Calculated properties

Al(C2H5)Cl2 adsorbed on Al/Rh-terminated RhAl(110) by rev-vdW-DF2 → longest Al-Cl bond length in the adsorbate 2.55 Å